First-principles data

Sc3Ru2Ni [P4/mmm]
functional: vdW-DF3-opt1
density of states within about 0.2 eV of the Fermi energy: 0.381 states/eV per atom

Sc2ZnAl3 [Pmm2]
functional: AM05
density of states within about 0.2 eV of the Fermi energy: 0.485 states/eV per atom

Ti3RuAg4 [P4/mmm], using the Ti3RuPd4 cell parameters
functional: OFR2
density of states within about 0.2 eV of the Fermi energy: 0.672 states/eV per atom
near-EF spin polarization: 0.68 %
maximum spin magnetic moment on a single atom: 0.572 Bohr magnetons

LaZn3Al [I4mm]
functional: HSE06 hybrid DFT
density of states within about 0.2 eV of the Fermi energy: 0.346 states/eV per atom